Calculated properties

Within r2SCAN+SOC, intermetallic TiMnPt₆ (space group P4/mmm) is found to have an orbital moments (spins along c, Ti) of -0.007 μB, an orbital moments (spins along c, Mn) of 0.025 μB, an orbital moments (spins along a, Ti) of 0.000 μB and an orbital moments (spins along a, Mn) of 0.026 μB.
Within r2SCAN+SOC, intermetallic VMnRuIr (space group F4̄3m) is found to have an orbital moments (spins along [110], Ru) of 0.005 μB and an orbital moments (spins along [110], Ir) of 0.016 μB.
intermetallic MnRh₄AgGa₂ (space group P4/mmm) was studied in r2SCAN+SOC, where its orbital moments (spins along b, Mn) equals 0.026 μB and its orbital moments (spins along c, Mn) equals 0.029 μB.
WCrRh6 (space group P4/mmm) was studied in r2SCAN+SOC, where its orbital moments (spins along c, Cr) equals 0.014 μB and its orbital moments (spins along a, Cr) equals 0.015 μB.
Within r2SCAN+SOC, the nickel iron germanide Ni₂FeGe (space group P4/mmm) is found to have an orbital moments (spins along c, Fe) of 0.059 μB and an orbital moments (spins along a, Fe) of 0.032 μB.
Within r2SCAN+SOC, La₂Cr₂Ge₂N (space group C2/m) is found to have an orbital moments (spins along [−0.30 0 1], Cr) of -0.024 μB.
Within r2SCAN+SOC, the cobalt nickel indium nitride Co₂NiInN (space group P4/mmm) is found to have an orbital moments (spins along c, Co) of 0.011 μB and an orbital moments (spins along c, In) of -0.001 μB.
Within r2SCAN+SOC, intermetallic Ni₃Rh (space group C2/m) is found to have an orbital moments (spins along [0.21 0 1], Rh) of 0.052 μB and an orbital moments (spins along [1 0 −0.45], Rh) of 0.053 μB.
Within r2SCAN+SOC, intermetallic FeRu (space group P4/mmm) is found to have an orbital moments (spins along c, Fe) of 0.064 μB, an orbital moments (spins along c, Ru) of 0.020 μB, an orbital moments (spins along [1 −1 0], Fe) of 0.060 μB and an orbital moments (spins along [1 −1 0], Ru) of 0.006 μB.
the calcium titanium palladium arsenide Ca₂TiPd₃As₄ (space group P4̄m2) was studied in r2SCAN+SOC, where its orbital moments (spins along a, Ti) equals -0.009 μB.
YFe(AsO₄)₂ (space group I4̄m2) was studied in r2SCAN+SOC, where its orbital moments (spins along [110], Fe) equals 0.018 μB and its orbital moments (spins along c, Fe) equals 0.017 μB.
Ti₂FePdCu₂Al₂ (space group P4̄m2) was studied in r2SCAN+SOC, where its orbital moments (spins along c, Fe) equals 0.028 μB and its orbital moments (spins along a, Fe) equals 0.030 μB.
Within r2SCAN+SOC, the copper chromium hafnium sulfide CuCrHfS₄ (space group Imma) is found to have an orbital moments (spins along a, Cr) of -0.017 μB and an orbital moments (spins along b, Cr) of -0.018 μB.
intermetallic Y₂Co₃Al (space group P6₃/mmc) was studied in r2SCAN+SOC, where its orbital moments (spins along c, Y) equals -0.006 μB and its orbital moments (spins along a, Y) equals -0.013 μB.
the manganese iron gold nitride MnFe₂AuN (space group P4/mmm) was studied in r2SCAN+SOC, where its orbital moments (spins along c, Mn) equals 0.005 μB, its orbital moments (spins along c, Fe) equals 0.063 μB, its orbital moments (spins along c, Au) equals 0.056 μB, its orbital moments (spins along a, Mn) equals 0.010 μB, its orbital moments (spins along a, Fe) equals 0.054 μB and its orbital moments (spins along a, Au) equals 0.057 μB.
Within r2SCAN+SOC, intermetallic La₂CoCuAu (space group Cmcm) is found to have an orbital moments (spins along c, La) of -0.016 μB and an orbital moments (spins along b, La) of -0.011 μB.
Within r2SCAN+SOC, K2PbMnBr6 (space group R-3) is found to have an orbital moments (spins along [1 −0.61 −0.20], Mn) of 0.014 μB and an orbital moments (spins along [1 0.83 0.34], Mn) of 0.014 μB.
TlGd(SeO₄)₂ (space group P3̄m1) was studied in r2SCAN+SOC, where its orbital moments (spins along c, Gd) equals 0.016 μB and its orbital moments (spins along a, Gd) equals 0.016 μB.
intermetallic MnCu₃ (space group I4/mmm) was studied in r2SCAN+SOC, where its orbital moments (spins along c, Mn) equals 0.011 μB and its orbital moments (spins along a, Mn) equals 0.012 μB.
hexagonal potassium hexafluoromanganate was studied in r2SCAN+SOC, where its orbital moments (spins along a, Mn) equals -0.015 μB.
intermetallic CaNi₄Cu (space group P6̄m2) was studied in r2SCAN+SOC, where its orbital moments (spins along c, Cu) equals 0.001 μB and its orbital moments (spins along a, Cu) equals 0.002 μB.
intermetallic NbCoAl₂ (space group P4/mmm) was studied in r2SCAN+SOC, where its orbital moments (spins along a, Co) equals 0.024 μB.
Within r2SCAN+SOC, intermetallic CrCo₁₄Ni (space group P4/mmm) is found to have an orbital moments (spins along c, Ni) of 0.051 μB.
BiMnSbO₆ (space group P3̄1c) was studied in r2SCAN+SOC, where its orbital moments (spins along [0.46 0 1], Mn) equals -0.018 μB and its orbital moments (spins along [1 0 −0.12], Mn) equals -0.018 μB.